Computed values

compound; case; method; remark; result
the gas-phase reaction GeCl3(OMe) → GeCl2(OMe) + Cl; -; r2SCAN-D4//PBE0-D3(BJ); -; bond dissociation energy at 298 K (as an enthalpy) 368.5 kJ/mol
gas-phase reaction CuCp(NCMe) → CuCp + MeCN; NCMe: acetonitrile; PBE0-D3(BJ); this method missed its lab check; "bond dissociation energy at 298 K (as an enthalpy) 153.5 kJ/mol; reaction entropy at 298 K and 1 bar 145 J/(mol K)"